Task: estimate the DD-RSH-CAM result for a Mg_Si center in Si₂CN₄ in Aea2, no. 41.
Answer: distance between Mg and its nearest neighbor N in the +1 charge state 1.90 Å, displacement of Mg from the lattice site in charge state +1 0.38 Å, distance between Mg and its nearest neighbor N in the 0 charge state 1.90 Å and displacement of Mg from the lattice site in charge state 0 0.36 Å